HSE06 + one-dimensional multiphonon theory run on aluminum nitride, vacancy-Ca pair (V(Al)–Ca(Al)), net magnetization 2 μB (q = +2), 1 μB (q = +1) (remark: the same atoms are lower as another defect; such values missed their lab check badly, and real capture can be far faster) finished: direct multiphonon-emission cross section for valence-band hole capture at room temperature, q = +1 = 4.1e-18 cm², direct multiphonon-emission cross section for valence-band hole capture at 150 K, q = +1 = 5.6e-19 cm², direct multiphonon-emission cross section for valence-band hole capture at 450 K, q = +1 = 9.2e-18 cm², Cp (300 K, direct multiphonon capture, defect charge q = +1 before capture) = 3.8e-11 cm³/s, local Arrhenius activation energy of the cross-section for capturing a hole at charge +1, near 300 K = 0.06 eV
LAK on r2SCAN geometries run on amorphous ternary oxide containing gallium and zinc in a mole ratio of 2 to 1, Ga atom (bonded to 4 O at 1.84 to 1.89 Å) (the lower in coupling of 2 such), quenched sample no. 5, free of defects (remark: such values missed their lab check; a learned potential made the glass) finished: ⁷¹Ga quadrupole coupling constant (C_Q) = -16.5 MHz
HSE06 on r2SCAN+rVV10 geometries run on Y,W-codoped polar orthorhombic Hf0.5Zr0.5O2 (Pca2₁) with 6.25% Y and 3.12% W on the cation sites, fully relaxed, one Zr15Hf14Y2WO64 SQS, uniform shift-across (SA) switching path through Pbcm, O passing through the cation planes finished: theoretical bandgap (at the transition state) = 3.90 eV
harmonic transition-state theory on RPBE//rev-vdW-DF2 run on SiCl4* → SiCl3* + Cl* step on CsCl-type RuSi(110) with Ru/Si termination and a tmm precoverage of 2.1 nm⁻², 0.97 nm² cell, tmm: trimethylenemethane (remark: may be too fast, as any rise to the separated fragments isn't counted; DFT didn't follow the whole path; the reactant is unbound in this method, so this means little) finished: log10(kf/s⁻¹) at 200 °C = -0.5, log10(kf/s⁻¹) at 300 °C = 1.8, log10(kf/s⁻¹) at 400 °C = 3.4
DD-PBE0 run on H interstitial in amorphous In-Hf-O (In:Hf = 5:1), EF − E_CBM = 0, Δμ = 0 with respect to ½H2 (remark: a learned potential made the glass; not checked against measurements; some of its traps are shallow in r2SCAN, and may ionise in a larger cell) finished: root-mean-square deviation of the formation energy from its site average, charge -1 = 0.50 eV
r2SCAN+rVV10 run on hydroxyl-covered monoclinic ZrO2(001) with 7.5 bridged OH groups per nm², band of the O-H stretch of hydrogen-bonded OH bonded to two Zr (3 modes per cell) at the reacting site before the step O-H* + SiMe3(NMe2) → O-SiMe3* + HNMe2, cell area 1.1 nm² (remark: not checked against measurements) finished: out-of-plane IR intensity per cell = 14 km/mol
r2SCAN-D4//ωB97X-D3(BJ) run on the gas-phase ion-pair formation e⁻ + TeH(hmds) → Te(hmds)⁺ + H⁻ + e⁻, hmds: bis(trimethylsilyl)amido (remark: not checked against measurements) finished: thermodynamic energy threshold E_thr at 0 K = 8.86 eV
r2SCAN on HSE06 geometries run on monoclinic HfO2 (P21/c), W on Hf's site next to Y on Hf's site, charge -1, spin 1, about C1 symmetry, nucleus: Hf with 7 O at 2.04 to 2.24 Å, 3.4 Å from the atom with the most spin finished: site spin magnetisation (Voronoi-cell integration) = 0.008 electrons
HSE06 ΔSCF on r2SCAN+rVV10 geometries run on (0001) surface of β-Si3N4 with NH2 and NH coverages of 6.0 and 6.0 nm⁻², O atom (in C4FeO4; bonded to C; one of 4 alike) of the adsorbed product of the step Fe(CO)5 → Fe(CO)4* + CO, at a coverage of 0.67/nm² (remark: its lab check passed, but had no case like this; the product may have lower forms; less sure, as electrons probably drifted into a level that the hole pulls down) finished: BE(O 1s) relative to E_vac of the surface prior to adsorption (single-line experimental calibration) = 537.15 eV
r2SCAN ΔSCF on r2SCAN+rVV10 geometries run on pristine Co(0001), surface Co atom (bonded to 9 Co, and to N of the adsorbate; 0.2 Å above the adsorbate-free surface's top heavy atom) beside reacted SiMe3(NHSiMe3) (split into C5H16NSi2 (on Co) and CH3 (on Co)), at a coverage of 0.68/nm² (remark: its lab check passed, but had no case like this; its calibration, in a metal, may not carry over; other products may be lower; about the mean of a spin-split line) finished: BE(Co 2p3/2) relative to the Fermi edge with single-line experimental calibration = 778.30 eV
r2SCAN meta-GGA run on HfN (Fm-3m), added Pt atom, having taken the site of one N, which it pushed off finished: QTAIM atomic charge q(Pt) = -1.53 e, Pt site moment, m(Pt) = 0 Bohr magnetons, relaxation volume = 28.8 Å^3, d_min(Pt-N) = 2.00 Å, d_min(Pt-Hf) = 2.43 Å
RPBE//rev-vdW-DF2 run on the reaction Si2H6* → SiH3SiH2* + H* on Si-terminated Mo3Si(110) precovered with 17.7 F per nm², 1.35 nm² cell (remark: the surface itself rearranges; the layer rearranges into a higher form than its reference, and a lower one may exist) finished: transition-state energy referenced to the vapour-phase reactant = 3.49 eV